* LaCu2As2 in P-3m1: DFT (PBEsol) calculated band gap E$_{g}$ 0.00 eV
* orthorhombic PbSi$_{2}$Ge$_{3}$ in C222$_{1}$, #20: r2SCAN meta-GGA ΔE$_{f}$ 0.14 eV/atom
* NiAs-type SnIr in P6$_{3}$/mmc, #194: WC (remark: doubtful: it includes the strain energy of another functional's geometry) ΔE$_{f}$ -0.23 eV/atom
* MgScAlHfO6 in R3, on the lattice of MgAlGaHfO6: r²SCAN+rVV10 (remark: doubtful) electron effective mass m* 1.84 mₑ